1. 4H-SiC, F_C–Ti_Si complex, 4H polytype, charge 0, spin 1/2, on the hexagonal site of Si and the quasi-cubic site of C, about Cs symmetry, nucleus: Si with 4 C at 1.87 to 1.90 Å, 3.25 Å from the atom with the most spin, mean of 2 alike: HSE06 net spin on the atom (in its Voronoi cell) 0.002 electrons, net s spin on the atom (in its PAW sphere) 0.001 electrons, net p spin on the atom (in its PAW sphere) 0.001 electrons
2. HfO2 in Pca21, F on O's site next to Y on Hf's site, charge +1, spin 1/2, on the O site with 3 Hf at a mean 2.10 Å, about C1 symmetry, nucleus: Hf with 7 O at 2.04 to 2.22 Å, 2.17 Å from the atom with the most spin: r2SCAN on HSE06 geometries (remark: the electron may be partly the host's own) net spin on the atom (in its Voronoi cell) -0.016 electrons